DFT results

Crystal & Space group & System & Functional & Remark & Formation energy E$_f$ [eV] \\
\hline
In4Al2As3Sb3 & P1 & neutral Sb-on-In antisite (site 4 of 4), 24-atom cell, from the pure elements & GGA-PBEsol & doubtful & 1.15 \\
ZrTiSi2 & P21/m & neutral Si vacancy (next to 2 Si, 3 Ti and 4 Zr), 32-atom cell, from the pure elements & DFT-LDA & doubtful: it includes the strain energy of another functional's geometry & 3.05 \\
6H-CSi & - & neutral missing C atom (site 3 of 3), 48-atom cell, C-rich & PET-OMat-S (machine-learned potential) & - & 3.42 \\
Au & - & neutral interstitial H atom, 27-atom cell, from the pure elements & PBE+D3 & doubtful: it includes the strain energy of another functional's geometry & 0.78 \\
BiS$_2$Sb$_3$Te$_4$ & Cm, No. 8 & neutral Bi-on-Te antisite (site 3 of 4), 30-atom cell, from the pure elements & PBE+D3(BJ) & - & 1.10 \\
Mo3ReS8 & Imm2 & neutral Re-on-Mo antisite (site 1 of 2), 24-atom cell, from the pure elements & optB88-vdW & doubtful: it includes the strain energy of another functional's geometry & 1.79 \\
AlGaSb$_2$ & R3m, No. 160 & neutral Sb-on-Ga antisite, 28-atom cell, from the pure elements & SevenNet-0 (machine-learned potential) & - & 0.90 \\
ordered InGa0.5Al0.5O3 & P-6m2, hexagonal & neutral Ga-on-In antisite defect, 30-atom supercell, referenced to the pure elements & r2SCAN+D4 & - & -0.25 \\